According to r²SCAN, Th2NbB6C3 [#191] has a unscreened plasma energy of free electrons of 3.16 eV, a least unscreened plasma energy over polarisations of 2.90 eV, a lowest plasmon of 17.40 eV, a sunlight absorbed by an opaque piece of 48 %, a daylight through a 10 nm film of 33 % and a width of hyperbolic range of 0.00 eV.